DFT results

* amorphous TiO2, reaction Ti-O + H2O → Ti-OH + H-O of one molecule with one Ti-O bond, at one 2.02 Å bond picked as typical, with the attacked Ti bonded to 6 O, and the leaving O to 3 Ti at angles of 101° and 138° to the bond, with the molecule beside it, before it reacts: r2SCAN+rVV10 (remark: a learned potential made the glass; other bonds change too) atoms-in-molecules (AIM) charge on the Ti undergoing attack 2.34 e, q_Bader(leaving O) -1.18 e, Bader charge q of the O from the incoming molecule -1.33 e, Bader effective charge of the H atom that undergoes transfer 0.65 e